First-principles data

compound	symmetry	theory	remark	anisotropy factor κ_lat(max)/κ_lat(min) at T = 600 K from the BTE with the r2SCAN meta-GGA	smallest principal value of the lattice thermal conductivity tensor at 600 K from the Boltzmann transport equation with r²SCAN [W/(m K)]	mean phonon thermal conductivity at 600 K calculated with the r2SCAN functional [W/(m K)]
MoHfO4	Cmmm	Boltzmann equation in r²SCAN	without scattering by electrons or spins	2.11	5.27	7.84